We ran r²SCAN on an O atom (bonded to 3 Ga; to 3 Ga and 1 Zn without the defect; 3.82 Å from the defect) at an O vacancy holding one H (charge -1; as H on metal; the missing O was bonded to 2 In and 1 Ga; nearest metals Ga at 1.9 Å, In at 2.0 Å, In at 2.2 Å, Zn at 3.3 Å and Zn at 3.4 Å) in amorphous InGaZnO4 of low density (4.75 g/cm³) (remark: not checked against measurements; a learned potential made the glass; the structure isn't a minimum in HSE06; metals trap two of the electrons, and in HSE06 such forms are almost never as stable as charge +1; without the cell's charged background, about 0.2 eV higher per unit of positive charge; with the core hole its sign may differ) and found that its initial-state O 1s binding-energy shift (relative to its element's mean in the defect-free film) is 0.43 eV and its initial-state O 1s binding-energy shift (relative to the same atom without the defect) is -0.82 eV.